α-cristobalite SiO2(101) with 4.9 single silanols per nm², surface O atom (bonded to Si, and to Hf of the adsorbate; 0.4 Å below the adsorbate-free surface's top heavy atom) beside the adsorbed product of the step Hf-O-H* + InMe3 → Hf-O-InMe2* + CH4 (earlier: HfCl4 binds at O-H and loses Cl as HCl, then H2O replaces the grafted group's Cl with OH, releasing HCl (three times)), coverage 0.61 per nm²
functional: r²SCAN on r²SCAN+rVV10 geometries
remark: the product may have lower forms
initial-state Bader charge of O (no core hole): -1.45 e
Bader atomic charge q(O) in the core-hole final state, hole charge counted: -0.82 e